Compound, Symmetry, expt., Theory, Result
Ti4NiSi, P4/mcc, -, r²SCAN, total magnetic moment per atom 0.00 μ_B/atom
calcium lanthanum zinc silicide CaLa2Zn4Si4, "Immm, No. 71", -, r²SCAN, first-neighbor distance r(Si–Si) 2.35 Å; Zn–Si nearest-neighbor distance 2.38 Å; Ca–Zn nearest-neighbor distance 3.14 Å; La–Si nearest-neighbor distance 3.22 Å
Hf-Rh-Ga compound HfRhGa5, "P4/mmm, No. 123", -, r²SCAN, Hf 5d PDOS at E_F (states/eV/Hf atom) 0.53; Rh 4d PDOS at E_F (states/eV/Rh atom) 0.30; Ga 4s PDOS at E_F (states/eV/Ga atom) 0.063; Ga 4p PDOS at E_F (states/eV/Ga atom) 0.18
rubidium lanthanum beryllium fluoride RbLaBe2F8, "R-3, No. 148", -, r2SCAN shifted to the HSE06 gap, long-wavelength refractive index 1.40; ε_inf 1.97; index of refraction at 589 nm 1.41; birefringence in the long-wavelength limit 0.000; Δn at 589 nm 0.000; Abbe number V_d 130
strontium zinc phosphide Sr2ZnP2, "Cmc21, No. 36", -, r2SCAN+rVV10, Bader volume averaged over Sr sites 19.7 Å3; Bader volume averaged over Zn sites 16.1 Å3; Bader volume averaged over P sites 34.7 Å3
bismuth iron oxide BiFeO4, "I41md, No. 109", -, HSE, calculated band-gap energy 0.97 eV
lanthanum platinum zinc germanide LaPtZnGe2, "P4/nmm, No. 129", -, r²SCAN, elastic shear modulus 45.1 GPa; E 118 GPa; Poisson's ratio 0.31; density ρ 9.16 g cm⁻³; bulk modulus −V(∂P/∂V) 102 GPa; A^U 0.12
sodium rhodium fluoride Na3RhF7, "Cm, No. 8", -, r²SCAN, total magnetic moment per atom 0.09 μ_B/atom
Re-Pd compound Re3Pd, "P63/mmc, No. 194", -, r²SCAN, unscreened intraband plasma energy 4.93 eV; unscreened plasma energy (minimum over polarisation directions) 4.20 eV; lowest volume plasmon energy E_p 14.22 eV; solar-weighted absorptance of an optically thick sample 39 %; visible light transmission (VLT) through a 10 nm film 9 %; hyperbolic bandwidth 0.00 eV
NiSe3O9, Cc, -, r2SCAN+U shifted to the HSE06 gap, long-wavelength refractive index 1.86; ε_inf 3.48; index of refraction at 589 nm 1.91; birefringence in the long-wavelength limit 0.018; Δn at 589 nm 0.022; Abbe number V_d 25
MgBeTe2, I-42d, -, r2SCAN+rVV10, distance to the convex hull 38 meV per atom; E_coh 3.38 eV atom⁻¹; density ρ 4.37 g cm⁻³; formation energy E_f calculated with spin–orbit coupling (SOC) -0.697 eV atom⁻¹
orthorhombic calcium metagermanate perovskite, -, "bulk modulus 194 GPa (GdFeO3-type perovskite, isothermal, from high-pressure compression)", r²SCAN, bulk modulus 199 GPa